DFT results

According to SevenNet-0+D3(BJ) (machine-learned potential), ScLuS2F2 (Imma) has an E_f of -2.97 eV atom⁻¹.

According to HSE06, ZrNbGe (I4/mmm) has a calculated band gap of 0.00 eV.

At the SevenNet-l3i5 (machine-learned potential) level, A15 AuTa3 shows an E_f of -0.02 eV atom⁻¹.

According to PBEsol, Zr4InN2S (P-6m2) has a calculated band gap of 0.00 eV.